First-principles data

rev-vdW-DF2 gives solid Re(C5H4NO)(CO)4 (C5H4NO has SMILES [O-]C=C1C=CC=N1) (molecular crystal, space group P21/c, 4 formula units per primitive cell) a shortest intermolecular Re-C contact of 4.28 Å.